perovskite BaHfS3, temperature: 600, bands: hse06, carriers: electrons, doping: 19; AMSET without the carriers' screening of phonons (r2SCAN's bands fitted to HSE06's, with spin-orbit coupling); electron mobility at 600 K (AMSET): 14 cm2/V·s; electron mobility μe at 600 K along the second-highest-mobility axis (AMSET): 13 cm2/V·s; relative contribution of polar optical phonons to electron scattering in the pure crystal at 600 K: 99 %; inverse electron lifetime due to polar phonons in the impurity-free crystal at 600 K: 286.3 per ps; AMSET-calculated mobility at 600 K for an electron concentration of 10¹⁹ cm⁻³: 14 cm2/V·s; σ (AMSET, ne = 10¹⁹ cm⁻³, T = 600 K): 22 S/cm